When the (010) surface of B4MnW3 (space group Pmm2) (WMnB2 termination above W2B2) is calculated with r²SCAN, the workfunction is 4.6 eV.
We ran r2SCAN+rVV10 on the (110) surface of Ba8As5Se (space group I-4) (ending in Ba over As, 2 Ba, As, Ba and As) and found that its workfunction is 2.8 eV.
When the (001) surface of ZrCo2Si2 (space group I4/mmm) (ending in Si over 2 Co) is calculated with r²SCAN, the workfunction is 4.6 eV.
We ran r²SCAN on the (110) surface of stannite Cu2Se4SnZn (Cu2Se2 termination above ZnSnSe2) and found that its workfunction is 5.5 eV.
We ran r²SCAN on the (001) surface of S32Zr23 (space group P1) (Zr3S4 termination above ZrS4) and found that its workfunction is 3.5 eV.
As measured, CoSi (P213) has a work function of 4.87 eV (polycrystal). When the (111) surface of B20 CoSi (space group P2_13) (a half-occupied layer of Si termination above Co) is calculated with r²SCAN, the workfunction is 4.8 eV.
We ran r²SCAN on the (10-10) surface of Au2Ga2ScZr (space group P-6m2) (2 Ga termination above ScZr) and found that its workfunction is 4.9 eV.
When the (001) surface of Al2Co3Mo (space group P4/mmm) (Co termination above Mo) is calculated with r²SCAN, the workfunction is 3.9 eV.
When the (100) surface of BaMg4Zn (space group Pmma) (a half-occupied layer of Mg termination above Mg and BaMgZn) is calculated with r²SCAN, the workfunction is 3.2 eV.
When the (111) surface of AmSb (space group Fm-3m) (ending in half a plane of Am over Sb) is calculated with r2SCAN+rVV10, the workfunction is 2.5 eV.
When the (0001) surface of C14 Al2Zr (Zr termination above Al) is calculated with r²SCAN, the workfunction is 3.5 eV.
When the (001) surface of Ba2In7Mg (space group P-4m2) (a half-occupied layer of Ba termination above In) is calculated with r²SCAN, the workfunction is 2.5 eV.
When the (100) surface of Ga3Ir (space group P4_2/mnm) (2 Ga termination above 2 Ga and Ir) is calculated with r²SCAN, the workfunction is 4.4 eV.
When the (10-10) surface of Al5W (space group P6_322) (a half-occupied layer of Al termination above WAl3) is calculated with r²SCAN, the workfunction is 4.3 eV.
When the (10-10) surface of Fe5Ge (space group P-3m1) (2 Fe termination above FeGe) is calculated with r²SCAN, the workfunction is 4.1 eV.
We ran r²SCAN on the (001) surface of Ni3Pt (space group Pmmm) (Ni termination above Ni and Pt) and found that its workfunction is 4.1 eV.